First-principles data

clean Rh(111) surface, Si atom (in BrSi; bonded to Br, and to 3 Rh of the surface) of reacted SiBr4 (split into BrSi (on Rh) and 3 × Br (on Rh)), adsorbed at a surface density of 1.01 × 10¹⁴ per cm² by PBEsol ΔSCF on r²SCAN+rVV10 geometries (remark: not checked against measurements; other products may be lower) -> ΔEB(Si 2p3/2) relative to Si bound to 4 Br in SiBr4(g), with the adsorbate-free work function φ added to the Fermi-referenced EB -4.37 eV
O(2×2)/Ru(0001) surface with hcp-site O at 1/4 ML coverage, Si atom (in C2H6NSi; bonded to N, and to 3 Ru of the surface) of reacted SiH3(NMe2) (split into C2H7NSi (on Ru) and 2 × H (on Ru)), adsorbed at a surface density of 0.99 × 10¹⁴ per cm² by RPBE ΔSCF on r²SCAN+rVV10 geometries (remark: not checked against measurements; other products may be lower) -> core-level Si 2p3/2 binding-energy shift (relative to Si bonded to 3 H and N in gaseous SiH3(NMe2), after adding the adsorbate-free surface's work function) -1.82 eV
clean RuAl(110) slab, Si atom (in CH3Si; bonded to C, and to 2 Ru and Al of the surface) of reacted SiMeCl3 (split into CH3Si (on Al and Ru) and 3 × Cl (on Al and Ru)), adsorbed at a surface density of 1.00 × 10¹⁴ per cm² by r²SCAN ΔSCF on r²SCAN+rVV10 geometries (remark: not checked against measurements; other products may be lower) -> core-level Si 2p3/2 binding-energy shift (relative to Si bonded to C and 3 Cl in gaseous SiMeCl3, after adding the adsorbate-free surface's work function) -5.01 eV, initial-state part of the Si 2p3/2 shift (relative to Si bonded to C and 3 Cl in gaseous SiMeCl3, after adding the adsorbate-free surface's work function) -1.62 eV, final-state (screening) part of the Si 2p3/2 shift (relative to Si bonded to C and 3 Cl in gaseous SiMeCl3, after adding the adsorbate-free surface's work function) -3.39 eV
NH2/NH-terminated β-Si3N4(0001) with 6.0 NH2 nm⁻² and 6.0 NH nm⁻², Si atom (bonded to 2 F, and to N of the surface) of intact adsorbed SiF2, adsorbed at a surface density of 0.67 × 10¹⁴ per cm² by PBEsol ΔSCF on r²SCAN+rVV10 geometries (remark: not checked against measurements; at best metastable, as a reacted form is lower) -> ΔBE(Si 2p3/2) vs. gas-phase SiF2 (reference Si bonded to 2 F) -4.83 eV
bare Mo(110), Si atom (bonded to H, and to 3 Mo of the surface) of intact adsorbed Si2H6, coverage 0.89 per nm² by PBEsol ΔSCF on r²SCAN+rVV10 geometries (remark: not checked against measurements; partly dissociated, with a bond stretched by over 18%; at best metastable, as a reacted form is lower) -> Si 2p3/2 binding energy shift with respect to Si bound to 3 H and another Si in gaseous Si2H6 (adsorbate-free surface's work function added) -1.93 eV
clean MgO(100) slab, Si atom (bonded to 3 H and N, and to O of the surface) of intact adsorbed SiH3(NiPr2), adsorbed at a surface density of 0.71 × 10¹⁴ per cm² by r²SCAN ΔSCF on r²SCAN+rVV10 geometries (remark: not checked against measurements) -> Si 2p3/2 XPS chemical shift vs. the Si atom bonded to 3 H and N in the free SiH3(NiPr2) molecule -1.30 eV, initial-state part of the Si 2p3/2 shift (relative to Si bonded to 3 H and N in gaseous SiH3(NiPr2)) -0.04 eV, final-state (screening) part of the Si 2p3/2 shift (relative to Si bonded to 3 H and N in gaseous SiH3(NiPr2)) -1.26 eV
hydroxylated (-111) surface of monoclinic HfO2 with 2.3 terminal and 2.3 bridging OH groups per nm², Si atom (bonded to H and 3 N) of intact adsorbed SiH(NMe2)3, adsorbed at a surface density of 0.76 × 10¹⁴ per cm² by HSE06 ΔSCF on r²SCAN+rVV10 geometries (remark: not checked against measurements) -> core-level Si 2p3/2 binding-energy shift (relative to Si bonded to H and 3 N in gaseous SiH(NMe2)3) 0.39 eV
clean NiAl(110) slab, Si atom (in Cl5Si2; bonded to 2 Cl and Si, and to Ni of the surface) of reacted Si2Cl6 (split into Cl5Si2 (on Ni) and Cl (on Al and Ni)), adsorbed at a surface density of 1.08 × 10¹⁴ per cm² by RPBE ΔSCF on r²SCAN+rVV10 geometries (remark: not checked against measurements; other products may be lower) -> Si 2p3/2 binding energy shift with respect to Si bound to 3 Cl and another Si in gaseous Si2Cl6 (adsorbate-free surface's work function added) -3.38 eV
bare Si(100) p(2×2) surface with tilted dimers, Si atom (bonded to 3 H and N) of intact adsorbed SiH3(NiPr2), adsorbed at a surface density of 0.85 × 10¹⁴ per cm² by r²SCAN ΔSCF on r²SCAN+rVV10 geometries (remark: not checked against measurements; at best metastable, as a reacted form is lower) -> Si 2p3/2 XPS chemical shift vs. the Si atom bonded to 3 H and N in the free SiH3(NiPr2) molecule 0.00 eV, initial-state part of the Si 2p3/2 shift (relative to Si bonded to 3 H and N in gaseous SiH3(NiPr2)) 2.13 eV, final-state (screening) part of the Si 2p3/2 shift (relative to Si bonded to 3 H and N in gaseous SiH3(NiPr2)) -2.13 eV
amorphous Al2O3 with 7.2 OH per nm², Si atom (bonded to H and 3 Cl, and to O of the surface) of intact adsorbed SiHCl3, coverage 0.90 per nm² by r²SCAN ΔSCF on r²SCAN+rVV10 geometries (remark: not checked against measurements; one small patch, and a learned potential made the glass; the surface is metastable, as it has a lower form; at best metastable, as a reacted form is lower; a bond of the surface opens) -> ΔEb(Si 2p3/2) relative to the Si site with bonds to H and 3 Cl in an isolated SiHCl3 molecule -1.46 eV, initial-state part of the Si 2p3/2 shift (relative to Si bonded to H and 3 Cl in gaseous SiHCl3) -0.40 eV, final-state (screening) part of the Si 2p3/2 shift (relative to Si bonded to H and 3 Cl in gaseous SiHCl3) -1.06 eV
low-cristobalite SiO2 (101) facet terminated by single silanols at 4.9/nm², Si atom (in H3O3Si; bonded to 2 H and O, and to O of the surface) of the adsorbed product of the step O-SiH3* + O3 → O-SiH2(OOOH)* (earlier: SiH3(NiPr2) binds at O-H and loses NiPr2 as HNiPr2), adsorbed at a surface density of 0.61 × 10¹⁴ per cm² by HSE06 ΔSCF on r²SCAN+rVV10 geometries (remark: not checked against measurements; the product may have lower forms) -> Si 2p3/2 XPS chemical shift vs. the Si atom bonded to 3 H and N in the free SiH3(NiPr2) molecule 1.45 eV
bare (-111) surface of monoclinic ZrO2, Si atom (in F3Si; bonded to 3 F, and to O of the surface) of reacted SiF4 (split into F3Si (on O and Zr) and F (on Zr)), adsorbed at a surface density of 0.75 × 10¹⁴ per cm² by r²SCAN ΔSCF on r²SCAN+rVV10 geometries (remark: not checked against measurements; other products may be lower) -> ΔBE(Si 2p3/2) vs. gas-phase SiF4 (reference Si bonded to 4 F) -2.40 eV, Si 2p3/2 initial-state shift vs. Si bound to 4 F in SiF4(g) -0.54 eV, screening term in ΔEB(Si 2p3/2) relative to Si bound to 4 F in SiF4(g) -1.86 eV
bare NiSi(010), in the setting Pnma, whose b is the shortest axis, Si atom (bonded to 2 H and N, and to Ni of the surface) of intact adsorbed trisilylamine, coverage 0.89 per nm² by r²SCAN ΔSCF on r²SCAN+rVV10 geometries (remark: not checked against measurements; the thin slab distorts; the surface is metastable, as it has a lower form; partly dissociated, with a bond stretched by over 18%; at best metastable, as a reacted form is lower) -> Si 2p3/2 binding energy shift relative to Si bonded to 3 H and N in gas-phase SiH3(NSi2H6), with the work function of the adsorbate-free surface added -1.81 eV, initial-state part of the Si 2p3/2 shift (relative to Si bonded to 3 H and N in gaseous SiH3(NSi2H6), after adding the adsorbate-free surface's work function) 1.20 eV, final-state (screening) part of the Si 2p3/2 shift (relative to Si bonded to 3 H and N in gaseous SiH3(NSi2H6), after adding the adsorbate-free surface's work function) -3.01 eV
bare TiN(100), Si atom (bonded to 2 N and 2 C) of intact adsorbed SiMe2(NMe2)2, coverage 0.86 per nm² by RPBE ΔSCF on r²SCAN+rVV10 geometries (remark: not checked against measurements; the hole is probably overscreened in this small cell) -> core-level Si 2p3/2 binding-energy shift (relative to Si bonded to 2 N and 2 C in gaseous SiMe2(NMe2)2, after adding the adsorbate-free surface's work function) -0.27 eV
pristine am-InGaZnO4 surface, Si atom (in SiH3; bonded to 3 H, and to O of the surface; one of 2 alike) of reacted Si2H6 (split into H3OSi (with O from the slab, with no bond to the surface) and SiH3 (on O)), adsorbed at a surface density of 0.86 × 10¹⁴ per cm² by r²SCAN ΔSCF on r²SCAN+rVV10 geometries (remark: not checked against measurements; one small patch, and a learned potential made the glass; other products may be lower) -> chemical shift ΔEb of the silicon 2p3/2 binding energy relative to silicon bonded to 3 hydrogen atoms and to silicon in Si2H6 vapour 0.45 eV, initial-state Si 2p3/2 binding energy shift with respect to Si bound to 3 H and another Si in gaseous Si2H6 1.01 eV, Si 2p3/2 BE shift due to final-state effects (ref. Si bound to 3 H and Si in Si2H6 vapour) -0.56 eV
clean Ir(111) surface, Si atom (in Cl2Si; bonded to 2 Cl, and to 3 Ir of the surface) of reacted Si2Cl6 (split into Cl2Si (on Ir), Cl3Si (on Ir) and Cl (on Ir)), adsorbed at a surface density of 0.98 × 10¹⁴ per cm² by PBEsol ΔSCF on r²SCAN+rVV10 geometries (remark: not checked against measurements; other products may be lower) -> Si 2p3/2 binding energy shift with respect to Si bound to 3 Cl and another Si in gaseous Si2Cl6 (adsorbate-free surface's work function added) -2.91 eV
bare Ge(100), with buckled dimers (p(2×2)), Si atom (in ClH2Si; bonded to 2 H and Cl, and to Ge of the surface) of reacted SiH2Cl2 (split into ClH2Si (on Ge) and Cl (on Ge)), coverage 0.78 per nm² by r²SCAN ΔSCF on r²SCAN+rVV10 geometries (remark: not checked against measurements; other products may be lower) -> Si 2p3/2 XPS chemical shift vs. Si bonded to 2 H and 2 Cl in SiH2Cl2 vapor -3.11 eV, initial-state component of the Si 2p3/2 chemical shift with respect to silicon bonded to 2 hydrogen and 2 chlorine atoms in gaseous SiH2Cl2 -0.71 eV, ΔBE_final(Si 2p3/2) (screening term, vs Si bonded to 2 H and 2 Cl in gas-phase SiH2Cl2) -2.40 eV
clean Pt(111) surface, Si atom (in C3H9Si; bonded to 3 C, and to Pt of the surface) of the adsorbed product of the step SiMe3(NMe2) → SiMe3* + NMe2*, adsorbed at a surface density of 0.94 × 10¹⁴ per cm² by PBEsol ΔSCF on r²SCAN+rVV10 geometries (remark: not checked against measurements; the program warned about the relaxation's electronic state; the product may have lower forms) -> core-level Si 2p3/2 binding-energy shift (relative to Si bonded to N and 3 C in gaseous SiMe3(NMe2), after adding the adsorbate-free surface's work function) -0.79 eV
distorted form of the adsorbate-free c-TaN(100) surface, Si atom (bonded to N and 3 C; one of 2 alike) of intact adsorbed SiMe3(NHSiMe3), adsorbed at a surface density of 0.65 × 10¹⁴ per cm² by PBEsol ΔSCF on r²SCAN+rVV10 geometries (remark: not checked against measurements; the thin slab distorts; the surface is metastable, as it has a lower form; the slab is probably too thin, so it may be 0.4 eV off; at best metastable, as a reacted form is lower; the hole is probably overscreened in this small cell) -> core-level Si 2p3/2 binding-energy shift (relative to Si bonded to N and 3 C in gaseous SiMe3(NHSiMe3), after adding the adsorbate-free surface's work function) -0.11 eV